{"compound": "otherwise clean AlN(10-10)", "system": "reaction GaCl2* → GaCl* + Cl* (decomposition of an adsorbed fragment; the group's Cl moves to a surface Al atom that is three or more bonds from its site, and its Ga atom bonds to a surface N atom that is two bonds from its site) at two bonded surface atoms (Al-H and N-GaCl2), 1.23 nm² cell", "method": "r2SCAN+rVV10", "remark": "the surface rearranged as it relaxed; charges from the smooth valence density", "effective Bader charge at the TS geometry of the N atom taking part in the reaction [e]": -2.20, "effective Bader charge at the TS geometry of the Al atom taking part in the reaction [e]": 2.36, "effective Bader charge at the TS geometry of the Ga atom taking part in the reaction [e]": 1.39, "effective Bader charge at the TS geometry of the Cl atom taking part in the reaction [e]": -0.84}